Computed values

1. rock-salt nickel monoxide, ε_biax = -1.6% in the (110) plane: DFT-LDA (remark: not the ground state) net magnetization 0.00 μB per atom
2. rhombohedral SrAl2ZrO6 (R32): GGA-PBE CBM effective mass 1.92 m_e
3. cubic LiH (lithium hydride) (Fm-3m), uniaxially strained by +1.6% along [111]: PBEsol+D3(BJ) calculated band gap 2.67 eV
4. PbSnS2 (R-3m), on the lattice of PbSnSe2: HSE06@PBE calculated minimum direct energy gap 0.515 eV
5. orthorhombic Sr2OCl2 (Cmmm), fixed Ba2OCl2 cell: mBJ CBM effective mass 1.05 m_e
6. orthorhombic CuCoMnO4 (Cmcm): r²SCAN largest single-site spin moment (m_max) 3.410 Bohr magnetons
7. rhombohedral CdSiSb2 (R3m), fixed PbSiSb2 cell: rev-vdW-DF2 calculated band gap 0.00 eV
8. trigonal CdHgZn2S4 (P3m1): PBE+D3 CBM effective mass 0.11 m_e
9. osbornite (titanium mononitride), (001) biaxial strain, ε_∥ = +3%, ε_⊥ = 0: MEAM (force field) (remark: without LO-TO splitting) highest optical phonon frequency at Γ 564 cm-1
10. trigonal CrFeCN (P3m1), ε_biax = -2.4% in the (0001) plane: MACE-MPA-0 (machine-learned potential) (remark: doubtful) strain energy E_s 18.81 meV/atom, mean in-plane stress σ_∥ (positive = tensile) -14.29 GPa
11. trigonal LiCuClBr (P3m1): r²SCAN (remark: without LO-TO splitting) highest optical phonon frequency at Γ 368 cm-1
12. tetragonal TiRuIrAl (P4mm), uniaxially strained by +1.5% along [001]: GGA-PBEsol strain energy E_s 3.164 meV/atom, applied uniaxial stress (σ > 0 for tension) 5.284 GPa
13. tetragonal Sn2TeS (P4/mmm), fixed Pb2TeS cell: GGA-PBEsol (remark: without LO-TO splitting) highest optical phonon frequency at Γ 85 cm-1
14. rhombohedral LiFe6Ga4 (R-3m), ε_biax = -4.5% in the (0001) plane: GGA-PBE net magnetization 1.04 μB per atom
15. MgPb (P4/mmm), +3.6% biaxial strain in the (001) plane: GGA-PBE minimum optical phonon frequency ω_min at the Γ point (imaginary modes negative) 128.3 cm-1
16. orthorhombic FeNiB2 (Amm2): GGA-PBE DOS within ~0.2 eV of E_F 0.389 states/eV per atom, mean Fermi speed 3.394 10⁵ m/s, spin polarization P close to the Fermi level 13.33 %, largest single-site spin moment (m_max) 1.078 Bohr magnetons
17. Ti6AlSiC4 (P-6m2), at 8 GPa: GGA-PBE unit-cell edge length a 3.035 Å, unit cell dimension c 17.90 Å, crystallographic density D_x 4.539 g/cm3, average nearest-neighbor distance ⟨d_NN⟩ 2.193 Å, minimum first-shell coordination distance d_min of Ti 2.057 Å, longest Ti bond length in the first coordination shell 2.175 Å [measured: Ti3Si0.5Al0.5C2 (alloy, P63/mmc) at ambient pressure: density = 4.35 g/cm³ (polycrystal, 298 K)]
18. beta-trisilicon tetranitride, ε_biax = +2.4% in the (0001) plane: GGA-PBEsol ε_s 8.3 [measured: unstrained Si3N4 (P63/m): static permittivity = 7.9 (ceramic, hot-pressed, at 10 GHz)]
19. hexagonal Ag3Cu3Sn2 (P-6m2), uniaxially strained by +2.4% along [1-100]: LAK DOS within ~0.2 eV of E_F 0.248 states/eV per atom
20. orthorhombic CuGaCl4 (Cmmm), under an applied pressure of 8 GPa: rev-vdW-DF2 (remark: doubtful: the gap is so narrow that the bands may be inverted) harmonic average of the effective mass of holes over crystal directions 1.917 m_e
21. orthorhombic SnGeSeTe (Pmc2_1), ε_biax = +1% in the (100) plane: r2SCAN+rVV10 unit-cell edge length a 4.109 Å, b-axis lattice constant 4.624 Å, unit cell dimension c 11.91 Å, crystallographic density D_x 5.838 g/cm3, average nearest-neighbor distance ⟨d_NN⟩ 2.648 Å, minimum first-shell coordination distance d_min of Se 2.520 Å
22. monoclinic Au2P3 (C2/m): GGA-PBEsol E_form -0.12 eV/atom [measured: formation enthalpy = -97.5 kJ/mol (one of two discordant reported values)]
23. Ge4S5Se3, two-dimensional structure, fixed Sn4S5Se3 cell: GGA-PBEsol (remark: doubtful) electron affinity (EA) 5.99 eV
24. SnSe (tin(II) selenide), two-dimensional structure: GLLB-SC (remark: doubtful) harmonic average of the effective mass of holes over crystal directions 0.111 m_e
25. trigonal In2PSb (P3m1): r²SCAN crystallographic density D_x 5.241 g/cm3, average nearest-neighbor distance ⟨d_NN⟩ 2.635 Å, unit-cell edge length a 4.390 Å, unit cell dimension c 7.258 Å, average distance from the P site to its 4 nearest neighbors 2.625 Å
26. orthorhombic V3B4 (Immm): GGA-PBEsol DOS within ~0.2 eV of E_F 0.404 states/eV per atom
27. SrCaHg4Bi4 (P2/m): GGA-PBEsol average volume per atom 27.6 Å³ per atom
28. PbSi4Ge5 (I-4m2): SevenNet-0 (machine-learned potential) c11 88.76 GPa, c12 42.87 GPa, c13 46.68 GPa, c33 75.34 GPa, c44 -1.77 GPa
29. NdLa (R-3m), +1.5% biaxial strain in the (0001) plane, other dimensions held: GGA-PBEsol net magnetization 2.06 μB per atom
30. Cs2SnBr3I3 (R3m), +1% biaxial strain in the (11-20) plane: PET-MAD-S 1.6 (machine-learned potential) strain energy E_s 0.436 meV/atom, mean in-plane stress σ_∥ (positive = tensile) 0.174 GPa
31. RuSe2 (Pa-3): HSE calculated minimum direct energy gap 1.236 eV
32. orthorhombic Pb2ZrTiO6 (lead zirconate titanate 50/50) (Amm2): SevenNet-0 (machine-learned potential) minimum optical phonon frequency ω_min at the Γ point (imaginary modes negative) 42.74 cm-1